First-principles data

| Crystal | System | Theory | Remark | Electronic energy of the singlet relative to the triplet [eV] |
|---|---|---|---|---|
| gaseous WO(NH2)⁻ | triplet, anion of: amidooxotungsten | PBE0-D3(BJ)//ωB97X-D3(BJ) | the singlet is spin-contaminated, so the true gap is probably about twice this; a ground state's spin is unsure | 0.26 |
| gaseous ZrBr2 | name: zirconium dibromide | r2SCAN-D4//ωB97X-D3(BJ) | the singlet is spin-contaminated, so the true gap is probably about twice this | 0.17 |
| gaseous Ir(OMe) | name: methoxoiridium | B2GP-PLYP-D3(BJ)//ωB97X-D3(BJ) | the singlet is spin-contaminated, so the true gap is probably about twice this | 0.28 |
| gaseous Ni(O)H⁺ | triplet, rearranged, cation of: hydridooxonickel | B2GP-PLYP-D3(BJ)//ωB97X-D3(BJ) | the singlet is spin-contaminated, so the true gap is probably about twice this | 0.51 |
| gaseous Ni(OAc)⁻ | triplet, anion of: (acetato)nickel | r2SCAN-D4//ωB97X-D3(BJ) | the singlet is spin-contaminated, so the true gap is probably about twice this; a ground state's spin is unsure | 0.23 |
| gaseous MoOF⁺ | triplet, cation of: fluorooxomolybdenum | PBE0-D3(BJ)//ωB97X-D3(BJ) | the singlet is spin-contaminated, so the true gap is probably about twice this | 0.31 |
| gaseous Sn(O2CH)⁻ | triplet, rearranged, anion of: (formato)tin | PBE0-D3(BJ)//ωB97X-D3(BJ) | the singlet is spin-contaminated, so the true gap is probably about twice this | 0.23 |
| gaseous IrBr4⁻ | triplet, anion of: iridium tetrabromide | PBE0-D3(BJ)//ωB97X-D3(BJ) | the singlet is spin-contaminated, so the true gap is probably about twice this | 0.25 |
| gaseous NiCl2(thf) | name: dichloro(tetrahydrofuran)nickel | r2SCAN-D4//ωB97X-D3(BJ) | the singlet is spin-contaminated, so the true gap is probably about twice this | 0.60 |
| gaseous Rh(MeCp)2⁻ | triplet, anion of: bis(methylcyclopentadienyl)rhodium | r2SCAN-D4//ωB97X-D3(BJ) | a ground state's spin is unsure | 0.02 |
| gaseous Fe(C4H6)(CO)2 | name: (butadiene)dicarbonyliron | ωB97M-V//ωB97X-D3(BJ) | a ground state's spin is unsure | 0.12 |
| gaseous HfBr⁻ | triplet, anion of: hafnium monobromide | B2GP-PLYP-D3(BJ)//ωB97X-D3(BJ) | the singlet is spin-contaminated, so the true gap is probably about twice this | 0.15 |